First-principles data

amorphous Al₂O₃/amorphous In₃GaZn₂O₈ heterostructure, Al atom (bonded to 4 O at 1.74 to 1.80 Å; 4.0 Å from the defect's centre; 4.9 Å into the amorphous Al2O3 from the interface) at an O vacancy with added H (charge +3; 4.7 Å into the amorphous Al2O3 from the interface) in a stack
functional: r2SCAN ΔSCF on HSE06 geometries
remark: atoms' shifts narrowly missed their lab check; one small model of the interface; includes a wider rearrangement of the stack; atoms move off their sites; the passivant doesn't stay bonded at the defect; the frozen core made Al's shifts 12% off in test molecules
Al 2p BE shift (reference: mean peak position inside the amorphous Al₂O₃, defect absent): 1.06 eV

corundum (Al₂O₃), cobalt at an interstitial site (Coᵢ), charge -1, atom: Al with 4 O at 1.77 to 2.02 Å and 1 Co at 2.07 Å, 2.1 Å from the defect
functional: HSE06 ΔSCF on r2SCAN geometries
remark: such values missed their lab check, which had only other elements
ΔEB(Al 2p) relative to the perfect crystal: -2.00 eV

Al₂O₃ film on the Si(001) substrate, Al atom (bonded to 4 O at 1.75 to 1.79 Å; 3.2 Å from the defect's centre; 1.7 Å into the amorphous Al2O3 from the interface) at a Si dangling bond (backed by two Si and one O) with P in place of the Si (charge -1; spin moment 1 μB; 0.8 Å into the Si from the interface) in a stack
functional: r2SCAN ΔSCF on HSE06 geometries
remark: atoms' shifts narrowly missed their lab check; one small model of the interface; the mean of any spin-split line; includes a wider rearrangement of the stack; the frozen core made Al's shifts 12% off in test molecules
Al 2p BE shift (reference: mean peak position inside the amorphous Al₂O₃, defect absent): -1.38 eV

Al₂O₃ on In₀.₅Ga₀.₅As(001) with cation termination, Al atom (bonded to 4 O at 1.69 to 1.97 Å; 2.8 Å from the defect's centre; 3.4 Å into the amorphous Al2O3 from the interface) at an O vacancy (charge +2; 0.8 Å into the amorphous Al2O3 from the interface) in a stack
functional: r2SCAN ΔSCF on HSE06 geometries
remark: atoms' shifts narrowly missed their lab check; one small model of the interface; the alloy is an ordered stand-in; atoms move off their sites; the frozen core made Al's shifts 12% off in test molecules
Al 2p core-level shift (CLS) referenced to the same atom in the defect-free cell: 0.99 eV

amorphous Al2O3 between Mo(110) electrodes with 6.2 more O per nm², Al atom (bonded to 3 O at 1.72 to 1.77 Å and 1 C at 1.89 Å; bonded to the added C; 2.8 Å into the amorphous Al2O3 from the electrode's outer plane) at C on O's site (0.9 Å outside the electrode's outer plane) in a stack
functional: r2SCAN ΔSCF
remark: atoms' shifts narrowly missed their lab check; one small model of the interface; the stack has a lower, rebuilt form; includes a wider rearrangement of the stack; atoms move off their sites; the shift's zero is unsure by a few tenths of an eV; the frozen core made Al's shifts 12% off in test molecules
Al 2p core-level shift relative to the mean binding energy 3 to 5.5 Å from the metal in defect-free amorphous Al₂O₃: -1.85 eV

orthorhombic Hf₀.₅Zr₀.₅O₂(100) film on an amorphous Al₂O₃ substrate, Al atom (bonded to 6 O at 1.86 to 2.06 Å; bonded to the added O; 2.4 Å into the amorphous Al2O3 from the interface) at interstitial O (charge -2; 3.4 Å into the amorphous Al2O3 from the interface) in a stack
functional: PBEsol ΔSCF on HSE06 geometries
remark: atoms' shifts narrowly missed their lab check; one small model of the interface; the alloy is an ordered stand-in; includes a wider rearrangement of the stack; a lower structure may be missing; the frozen core made Al's shifts 12% off in test molecules
Al 2p BE shift (reference: mean peak position inside the amorphous Al₂O₃, defect absent): -0.23 eV
Al 2p ΔBE (initial-state part, ref. mean BE inside a-Al₂O₃ without the defect): -0.03 eV
Al 2p final-state shift, referenced to the mean peak position in the interior of the pristine amorphous Al₂O₃: -0.20 eV

monoclinic ZrO₂ in P2₁/c, monoclinic, aluminum–strontium defect pair (Al_Zr–Sr_Zr), charge -3, atom: Al with 6 O at 1.81 to 2.17 Å, part of the defect
functional: HSE06 ΔSCF on r2SCAN geometries
remark: such values missed their lab check, which had only other elements
ΔEB(Al 2p) relative to Al_Zr (q = -1): -0.65 eV

w-AlN, carbon–germanium defect pair (C_N–Ge_Al), charge -2, atom: Al with 3 N at 1.91 to 1.92 Å and 1 C at 1.92 Å, 1.9 Å from the defect
functional: r2SCAN ΔSCF
remark: such values missed their lab check, which had only other elements
ΔEB(Al 2p) relative to the perfect crystal: -1.40 eV
Al 2p initial-state CLS vs. defect-free bulk: -1.24 eV
core-hole screening component of the aluminum 2p XPS chemical shift vs. the defect-free crystal: -0.16 eV

ZrSiO4 in I41/amd, Al on Si's site next to F on O's site, charge 0, atom: Al with 3 O at 1.70 Å and 1 F at 1.76 Å, part of the defect
functional: PBEsol ΔSCF on r2SCAN geometries
remark: such values missed their lab check, which had only other elements
ΔEB(Al 2p) relative to Al_Si (q = -1): 1.07 eV

amorphous Al₂O₃/amorphous InGaZnO₄ heterostructure, Al atom (bonded to 3 O at 1.70 to 1.78 Å and 1 F at 1.76 Å; bonded to the added F; 2.0 Å into the amorphous Al2O3 from the interface) at an O vacancy with added H and F (charge +2; 0.1 Å into the amorphous Al2O3 from the interface) in a stack
functional: PBEsol ΔSCF on HSE06 geometries
remark: atoms' shifts narrowly missed their lab check; one small model of the interface; includes a wider rearrangement of the stack; the frozen core made Al's shifts 12% off in test molecules
Al 2p BE shift (reference: mean peak position inside the amorphous Al₂O₃, defect absent): 0.77 eV
Al 2p ΔBE (initial-state part, ref. mean BE inside a-Al₂O₃ without the defect): 0.68 eV
Al 2p final-state shift, referenced to the mean peak position in the interior of the pristine amorphous Al₂O₃: 0.09 eV

amorphous Al₂O₃/amorphous InGaZn₄O₇ heterostructure, Al atom (bonded to 4 O at 1.74 to 1.89 Å; 2.6 Å from the defect's centre; 2.2 Å into the amorphous Al2O3 from the interface) at interstitial O (charge 0; 1.4 Å into the amorphous Al2O3 from the interface) in a stack
functional: HSE06 ΔSCF
remark: atoms' shifts narrowly missed their lab check; one small model of the interface; includes a wider rearrangement of the stack; atoms move off their sites; the frozen core made Al's shifts 12% off in test molecules
Al 2p BE shift (reference: mean peak position inside the amorphous Al₂O₃, defect absent): 0.90 eV